Computed values

| compound | system | method | remark | κ_lat at 300 K with defect-induced IFC changes alone (defect mass set to zero) [W/(m·K)] |
|---|---|---|---|---|
| zinc-blende BP | F_i center, +1 charge state, 1 × 10²⁰ defects per cm³, excluding phonon scattering by free carriers | r2SCAN + T-matrix and Boltzmann transport | this method missed its lab check on dopants that give free carriers; rough, as an atom is too loosely held to be harmonic; its structure depends on the supercell's size | 252 |